DFT results

Crystal  Case  Theory  Remark  Trap energy E_T − E_V for the +1/-1 transition, referenced to the Si valence band [eV]
interstitial hydrogen near the SiO2/Si(110) heterointerface  5.2 Å from interface 2 in a-SiO2, bonded to 1 O for q = +1 and to 1 Si for q = -1  r2SCAN  one site in one model; one charge is only metastable; the same calculation in HSE06 missed its lab check  0.81